Calculated properties

Calculations on orthorhombic InGaSe2 [I222] (biaxially strained by +2% in the (001) plane, cell otherwise fixed) with GGA-PBE (remark: doubtful: the gap is so narrow that the bands may be inverted) yield an effective mass of electrons of 0.43 mₑ.
Calculations on rhombohedral CaAl2HfO6 [R32] with GGA-PBE yield an effective mass of electrons of 0.70 mₑ.
With r²SCAN, we obtain for HfSiC2 [P3m1] an effective mass of electrons of 0.35 mₑ.
Calculations on tetragonal LiAuO [I4/mmm] with r2SCAN+D3(BJ)-ATM yield an effective mass of electrons of 0.39 mₑ.